{"compound": "tetragonal YIn(PO4)2", "space_group": "No. 119", "method": "r2SCAN", "nearest neighbours (P–O) [Å]": 1.54, "nearest neighbours (In–O) [Å]": 2.26, "nearest neighbours (Y–O) [Å]": 2.28}
{"compound": "Ca2BiTaO6", "space_group": "P21/m", "method": "r2SCAN", "nearest neighbours (Ta–O) [Å]": 1.97, "nearest neighbours (Bi–O) [Å]": 2.22, "nearest neighbours (Ca–O) [Å]": 2.22}
{"compound": "triclinic CsMnSeBr6", "space_group": "No. 1", "method": "r2SCAN+U+rVV10", "nearest neighbours (Se–Br) [Å]": 2.39, "nearest neighbours (Mn–Br) [Å]": 2.48, "nearest neighbours (Cs–Br) [Å]": 3.59}
{"compound": "monoclinic Na3U2NpS6", "space_group": "No. 12", "method": "r2SCAN", "nearest neighbours (U–S) [Å]": 2.82, "nearest neighbours (Np–S) [Å]": 2.83, "nearest neighbours (Na–S) [Å]": 2.93}
{"compound": "tetragonal V5Rh4Pd", "space_group": "No. 123", "method": "r2SCAN", "nearest neighbours (V–Rh) [Å]": 2.63, "nearest neighbours (Pd–Pd) [Å]": 2.72}
{"compound": "orthorhombic Zr3Fe4Ge4", "space_group": "No. 71", "method": "r2SCAN", "nearest neighbours (Fe–Ge) [Å]": 2.41, "nearest neighbours (Zr–Ge) [Å]": 2.82}
{"compound": "Pd9GaSn2", "space_group": "P4/mmm", "method": "r2SCAN", "nearest neighbours (Pd–Ga) [Å]": 2.74, "nearest neighbours (Pd–Pd) [Å]": 2.74, "nearest neighbours (Pd–Sn) [Å]": 2.81}
{"compound": "monoclinic Bi2VSe4", "space_group": "No. 12", "method": "r2SCAN+rVV10", "nearest neighbours (V–Se) [Å]": 2.60, "nearest neighbours (Bi–Se) [Å]": 2.77}
{"compound": "triclinic InPSe3S", "space_group": "No. 1", "method": "r2SCAN+rVV10", "nearest neighbours (P–S) [Å]": 2.05, "nearest neighbours (P–Se) [Å]": 2.21, "nearest neighbours (In–S) [Å]": 2.52}
{"compound": "monoclinic K2SrThS4", "space_group": "No. 10", "method": "r2SCAN+rVV10", "nearest neighbours (Th–S) [Å]": 2.76, "nearest neighbours (Sr–S) [Å]": 2.97, "nearest neighbours (K–S) [Å]": 3.14}
{"compound": "tetragonal Hf5FeZn4", "space_group": "No. 123", "method": "r2SCAN", "nearest neighbours (Hf–Fe) [Å]": 2.75, "nearest neighbours (Hf–Zn) [Å]": 2.83}
{"compound": "hexagonal BaMo6Te6", "space_group": "No. 174", "method": "r2SCAN+rVV10", "nearest neighbours (Mo–Mo) [Å]": 2.63, "nearest neighbours (Mo–Te) [Å]": 2.81, "nearest neighbours (Ba–Te) [Å]": 3.53}
{"compound": "C8H6BrN", "space_group": "P-1", "method": "r2SCAN+rVV10", "nearest neighbours (C–H) [Å]": 1.08, "nearest neighbours (C–N) [Å]": 1.16, "nearest neighbours (C–C) [Å]": 1.38, "nearest neighbours (C–Br) [Å]": 1.89}
{"compound": "trigonal HfZrSbP", "space_group": "No. 164", "method": "r2SCAN", "nearest neighbours (Hf–P) [Å]": 2.58, "nearest neighbours (Zr–P) [Å]": 2.60, "nearest neighbours (Hf–Sb) [Å]": 2.93}
{"compound": "Ca3Ag7Zn2", "space_group": "R-3m", "method": "r2SCAN", "nearest neighbours (Ag–Zn) [Å]": 2.67, "nearest neighbours (Ag–Ag) [Å]": 2.82, "nearest neighbours (Ca–Zn) [Å]": 3.27, "nearest neighbours (Ca–Ag) [Å]": 3.28}
{"compound": "orthorhombic Sc11Mg9Pd4", "space_group": "No. 65", "method": "r2SCAN", "nearest neighbours (Sc–Pd) [Å]": 2.70, "nearest neighbours (Mg–Pd) [Å]": 2.98, "nearest neighbours (Mg–Mg) [Å]": 3.03, "nearest neighbours (Sc–Mg) [Å]": 3.05}